crystal  space group  case  method  remark  result
Ca4S3  R-3m  -  PET-OMat-S (machine-learned potential)  without LO-TO splitting  highest zone-center phonon frequency 277 cm-1
ZrScGa4  P6/mmm  -  PET-OMAD-S (machine-learned potential)  -  formation energy -0.6 eV/atom
monoclinic Mg5S3Se2  #8  -  r2SCAN meta-GGA  -  density 2.604 g/cm³; mean distance to the nearest neighbour 2.473 Å; lattice constant a 13.52 Å; lattice constant b 4.079 Å; lattice constant c 9.993 Å; β of the conventional cell 119.6 °
VAl2Fe  I-4m2  -  r2SCAN meta-GGA  doubtful: it includes the strain energy of another functional's geometry  energy relative to the I4/mmm order 35.47 meV/atom
triclinic C6H16Cu2N2O12  #2  -  EV93  -  calculated smallest direct gap 0.499 eV
orthorhombic CdMg2ZnTe4  #25  -  DD-PBE0  -  calculated smallest direct gap 2.324 eV
tetragonal Mn8Ge  #139  -  DFT-LDA  doubtful: it includes the strain energy of another functional's geometry  formation energy 0.0 eV/atom
cubic BaSrSnBiO6  #216  -  MACE-MPA-0 (machine-learned potential)  -  volume 16 Å³/atom
orthorhombic HfNi3  #59  on the lattice of NbNi3  HSE06 hybrid DFT  -  density of states within about 0.2 eV of the Fermi level 0.297 states/eV per atom
ScCoZn  Imma  +2% biaxial strain in the (100) plane  SevenNet-0 (machine-learned potential)  -  energy relative to the unstrained cell 5.154 meV/atom; mean in-plane stress, positive in tension 2.713 GPa
rhombohedral Ti5VAlC3  #160  -  PET-OMat-S (machine-learned potential)  -  formation energy -0.6 eV/atom
Sb2Se3  -  2D sheet  r2SCAN meta-GGA  -  electron affinity 4.3 eV